Simulation summary

| Crystal | Symmetry | Case | Theory | Remark | Result |
|---|---|---|---|---|---|
| amorphous Ga-Zn oxide (Ga:Zn = 5:1) | - | Ga atom (bonded to 4 O; 3.34 Å from the defect) at an O vacancy (charge 0; the missing O was bonded to 2 Ga and 1 Zn; nearest metals Ga at 1.6 Å, Ga at 1.8 Å, Zn at 2.5 Å, Ga at 3.0 Å and Ga at 3.3 Å) | HSE06 on r2SCAN geometries | such values missed their lab check; a learned potential made the glass | gallium-71 quadrupolar coupling C_Q -8.3 MHz |
| calcium monosilicide (CaSi) | Cmcm | Ca_{Si} | PBEsol + dilute-defect thermodynamics with r2SCAN vibrations | not checked against measurements | log10 of the equilibrium defect concentration per lattice site at 400 °C in the stoichiometric crystal -24.5; log₁₀ of the thermal-equilibrium defect concentration per lattice site at 400 °C for an 0.2 at.% Ca excess -6.7; log₁₀ of the thermal-equilibrium defect concentration per lattice site at 400 °C for an 0.2 at.% Si excess -34.6 |
| hydroxylated α-cristobalite SiO₂(101) (single silanols, 4.9 OH/nm²) | - | band of the Hf-O stretch of OH bonded to Hf (mixed with the bend of OH bonded to Hf; the 2nd highest in wavenumber of 3 such; one mode per cell) at the reacting site before the step Hf-O-H* + ZrCl4 → Hf-O-ZrCl3* + HCl (earlier: HfCl4 binds at O-H and loses Cl as HCl, then H2O replaces the grafted group's Cl with OH, releasing HCl (three times)), supercell cross-section 1.6 nm² | r2SCAN+rVV10 | less sure, as it couples to atoms that were held | share of the assigned vibration in the band 41 % |
| P2O5-SiO2 glass with an atomic ratio Si:P of 8:1 (model composition Si₃₂P₄O₇₄) | - | reaction P-O + HCl → P-Cl + H-O of one molecule with one P-O bond, attack on P in one PO4 unit, breaking a representative 1.56 Å bond to the O that bridges 1 P and 1 Si at 144° | r2SCAN+rVV10 | this method missed its lab check on reaction energies; the glass is a bond-switching model | E(product) − E(empty glass) − E(free molecule) 0.54 eV |
| wurtzite-type Al₀.₇₅Sc₀.₂₅N with calcium substituted on 2.08% and silicon on 2.08% of the cation sites | - | σ = 0, single SQS configuration, Al₃₄Sc₁₂SiCaN₄₈ | DFT (PBEsol) | the same calculation in r2SCAN+rVV10 missed its lab check | thickness coupling coefficient kt² 16.5 % |
| anatase titanium dioxide | - | N_{O}, charge +2, spin 1/2, about Cs symmetry, nucleus: O with 3 Ti at 1.90 to 1.98 Å, 2.69 Å from the atom with the most spin, mean of 2 alike | HSE06 hybrid DFT | this charge is never the stable one | ¹⁷O A-tensor eigenvalue of smallest magnitude -1.62 MHz; ¹⁷O principal hyperfine coupling constant (middle by magnitude) -2.15 MHz; largest-magnitude principal value of the ¹⁷O hyperfine tensor -10.4 MHz; core-polarization contribution to the ¹⁷O isotropic hyperfine coupling constant 2.11 MHz |
| Nb_Li defect at the (112̄0) 180° domain wall in R3c LiNbO₃ | - | for the Y wall, with a charge-+4 defect at (0.25, 0.25, 0.25) in rhombohedral coordinates of the non-polar parent and a wall defect density of 1 per 82 Å² | LDA on r2SCAN+rVV10 geometries | not checked against measurements; uncorrected for its images' field, which can attract the wall | activation energy of the single wall step that crosses the defect, taken in the easier direction 1.064 eV; activation energy for the domain wall to step through the defect (harder direction) 1.080 eV; overall energy barrier for the domain wall to pass the defect, easier direction 1.104 eV; overall activation energy for the domain wall to cross the defect, harder direction 1.171 eV |
| gaseous tetrachlorooxomolybdenum (MoOCl4) | - | Mo atom (bonded to O and 4 Cl), isolated gas-phase molecule | HSE06 ΔSCF on r2SCAN+rVV10 geometries | its lab check passed, but lacked some of these elements; functionals disagree widely; less sure for a transition metal in a compound | core-level Mo 3d5/2 binding-energy shift (relative to Mo bonded to 6 C in gaseous hexacarbonylmolybdenum) 5.94 eV |
| silicon (Si) | Fd3̄m | ordered alloy with O substituting for 1 of 16 Si atoms, neutral Imm2 Si₁₅O cell, uniaxial tension along [111], other stress components relaxed | r2SCAN meta-GGA | the cell distorts with no load, and only one orientation of that was followed | volume change at 1% tensile strain 0.7 %; volume change at 2.5% tensile strain 1.7 %; volume change at 5% tensile strain 3.4 %; volume change at 7.5% tensile strain 5.2 %; volume change at 10% tensile strain 7.1 %; volume change at 12.5% tensile strain 9.1 % |
| OH-terminated amorphous InGaZnO₄ (6.9 OH/nm²) | - | reaction O-H* + AlMe3 → O-AlMe2* + CH4 (first ligand exchange), periodic surface cell, 1.16 nm² | r2SCAN+rVV10 | this method missed its lab check on barriers; one patch of a glass that a learned potential made | activation energy with respect to the adsorbed reactant 0.47 eV; transition-state energy relative to the separated reactants -1.39 eV; reverse barrier height with respect to the products in their adsorbed state 1.94 eV |
| aluminum nitride (AlN) | - | Be_{Al} | r2SCAN meta-GGA | - | unpaired-electron count n_unp at a net charge of 0 1; unpaired-electron count n_unp at a net charge of -1 0.0 |
| the Σ7 (321)[-111] symmetric tilt grain boundary in fcc Rh | - | - | RPBE | the same calculation in r2SCAN missed its lab check | grain boundary energy per unit area 1.233 J/m2 |
| ion-pair dissociation of gaseous ZnF into Zn⁺ and F⁻ by electron impact | - | - | r2SCAN-D4//ωB97X-D3(BJ) | not checked against measurements | thermodynamic energy threshold E_thr at 0 K 9.26 eV |
| the reaction RuOF4(g) + 3 H2(g) → Ru(s) + H2O(g) + 4 HF(g) | - | - | RPBE//rev-vdW-DF2 | this method missed its lab check, putting depositions too far uphill | reaction energy without zero-point or thermal corrections -4.59 eV; reaction free energy ΔG(T = 200 °C, pi = 1 bar for each gas) -5.01 eV; reaction free energy ΔG(T = 300 °C, pi = 1 bar for each gas) -5.18 eV; reaction free energy ΔG(T = 400 °C, pi = 1 bar for each gas) -5.35 eV |
| Al(CH₃)₂Cl₂ adsorbed on the Al/Sc-terminated Al₃Sc(111) surface | - | - | RPBE//rev-vdW-DF2 | the same calculation in rev-vdW-DF2 missed its lab check; some starts fell apart, so it may be short-lived | ΔE_form (ref. Al(s), CH₄(g), HCl(g), H₂(g)) -1.40 eV |
| gold (Au) | - | vacancy-mediated Pd diffusion on the Au sublattice, path: the lowest for long-range travel | RPBE | - | activation barrier for hopping 0.90 eV |